First-principles data

## amorphous In-Ga-Zn oxide (In:Ga:Zn = 1:4:1), Ga atom (neighbours O at 1.84, 1.85 and 1.85 Å; H at 1.54 Å; nearest metal Zn at 2.90 Å; 1.54 Å from the defect) at an O vacancy with one H 2.0 Å away (charge -1; as H on metal; the missing O was bonded to 1 In and 2 Ga; the metals nearest to the vacant site are Ga at 1.5 Å, In at 1.6 Å, Ga at 2.3 Å, Ga at 3.3 Å and Zn at 3.6 Å)
DFT (r2SCAN) results
remark: such values missed their lab check; a learned potential made the glass; metals trap two of the electrons, and in HSE06 such forms are almost never as stable as charge +1
⁷¹Ga QCC (C_Q): 23.7 MHz
quadrupole asymmetry parameter η: 0.89

## one Cs atom on a free-standing h-BN sheet, one layer thick, with a 21.8° grain boundary built from 5-7 dislocation cores with N-N bonds
r2SCAN+rVV10 results
remark: not checked against measurements; from below, a trap on the path costs more to leave
penetration barrier from above, relative to the landing site: 9.60 eV
ΔE‡ for upward passage through the sheet, relative to the landing site on the lower face: 9.59 eV

## gas-phase dissociative ionization e⁻ + La(NH2)(OEt)2 → La(OEt)2⁺ + NH2 + 2 e⁻
r2SCAN-D4//ωB97X-D3(BJ) results
remark: not checked against measurements
thermodynamic threshold (T = 0 K): 8.36 eV

## sinoite (disilicon dinitride oxide), Cu substitutional on Si (Cu_Si), net spin 4 μB at charge +1 and 3 μB at charge 0
hybrid DFT (HSE06) results
configuration coordinate displacement ΔQ for the +1/0 transition: 1.31 amu^½ Å
maximum ionic displacement between the +1 and 0 charge states: 0.13 Å

## clean Si(100)-p(2×2) buckled-dimer surface after addition of 1.7 HCl per nm², recoil ejection of SiCl from the surface, kick along the outward normal to the group SiCl as a whole, which has 3 Si-Si bonds to the surface and whose Si lies 1.94 Å below the highest atom, 1.18 nm² cell at 0 K, one trajectory after a recoil of 9.443 eV
r2SCAN molecular dynamics results
displacement of the most displaced slab atom as the departing SiCl clears the surface: 1.53 Å

## reaction Zr(CH3)2(Cp)* → Zr(CH3)2* + (Cp)* on Si-terminated ZrSi2(021) (axes c < a < b)
RPBE//rev-vdW-DF2 results
remark: only an estimate, as no saddle converged
intrinsic activation energy of the surface step, from the adsorbed reactant: 2.06 eV

## zirconium monocarbide [Fm-3m], Au diffusion by exchange with a vacancy, on Zr's site, paired with a vacancy of Zr
RPBE on r2SCAN geometries results
remark: the same calculation in r2SCAN missed its lab check; an upper bound; a lower path may be missing
E_a for diffusion at constant c_v: 1.74 eV

## cubic yttria, manganese incorporated on the yttrium sublattice, charge +1, spin 3/2, on the Y site with 6 O at a mean 2.28 Å, about S6 symmetry, nucleus: O with 1 Mn at 2.00 Å and 3 Y at 2.34 to 2.36 Å, 2.0 Å from the atom with the most spin, mean of 6 alike
hybrid DFT (HSE06) results
site-projected net spin of p character (PAW sphere): -0.036 electrons

## (0001) face of beta-Si3N4 carrying 6.0 OH sites and 6.0 NH sites per nm², band of the Si-O stretch of OH bonded to Si (one mode per cell) at the reacting site after the step O-H* + SiMe3(NMe2) → O-SiMe3* + HNMe2, 1.5 nm² cell
rev-vdW-DF2 results
remark: not checked against measurements; the product may have lower forms
infrared band strength per cell for out-of-plane polarisation: 36 km/mol

## InP(110) + 12.2 O/nm² (adsorbed on the bare surface), removal of one surface atom as In(g), 1.47 nm² cell
RPBE//r2SCAN+rVV10 results
remark: not checked against measurements; a rebuilt layer, which a real surface needn't reach; an upper bound
removal energy of the most easily removed site found, with surface species providing any ligands: 3.85 eV

## hafnium mononitride [Fm-3m], bound P–vacancy pair, with the vacancy on the Hf site,, P next to 1 N
DFT (r2SCAN) results
ħω_min of the three P normal modes (frozen host): 36 meV
second-lowest of the three local vibrational mode energies of P (host atoms fixed): 36 meV
highest vibrational mode energy ħω of P (host atoms fixed): 57 meV

## tetragonal PTO, Li interstitial defect (Li_i)
HSE06 + a hydrogenic model with r2SCAN's band mass results
remark: a lower state may be missing; the host's gap is unsure; this method missed its lab check
(+/0) charge transition level above the VBM: 3.10 eV
(+/0) charge transition level below the CBM: 0.01 eV